Calculations on LiThNS [R-3m] with optB88-vdW yield an E_f of -1.99 eV per atom.
With GGA-PBEsol, we obtain for Ta2RuRh [Fm-3m] an E_f of -0.24 eV per atom.
Calculations on Cs2Cd2OSe2 [C2/m] with LDA yield an E_f of -1.11 eV per atom.
Calculations on BeGePAs [I212121] with GGA-PBEsol yield an E_f of -0.21 eV per atom.
Calculations on TaCu2Ga3 [P4/mmm] with GGA-PBEsol yield an E_f of -0.06 eV per atom.
Calculations on TiVTaS6 [P3m1] with LDA (remark: doubtful: it includes the strain energy of another functional's geometry) yield an E_f of -1.19 eV per atom.
With HSE, we obtain for Zr3Cd3Cu2 [P-62m] an E_f of -0.07 eV per atom.
Calculations on MgScAlO4 [Imma] with OFR2 (remark: doubtful: it includes the strain energy of another functional's geometry) yield an E_f of -3.16 eV per atom.